Simulation summary

- Sr2CuO3 (Immm), V substituting for Sr, 1 in 10: DFT-r2SCAN mean distance from the doped site to its 7 nearest neighbours 2.293 Å, change in volume per atom 2.742 %
- Y<sub>2</sub>CN<sub>2</sub>O<sub>2</sub> (P6<sub>3</sub>/mmc, No. 194): DFT-r2SCAN lattice constant a 3.707 Å, lattice constant c 16.37 Å